DFT results

formula & symmetry & system & method & result \\
\hline
BaVAs2O8 & C2/m & (100) surface, 4.1 Å film & GGA-PBEsol & electronic density of states near the Fermi level (within about 0.2 eV) 0.457 states/eV per atom; spin polarisation near the Fermi level 7.96 %; largest atomic spin magnetic moment 0.165 Bohr magnetons \\
Al3Co2 & P-3m1 & - & TPSS & electronic density of states near the Fermi level (within about 0.4 eV) 0.735 states/eV per atom \\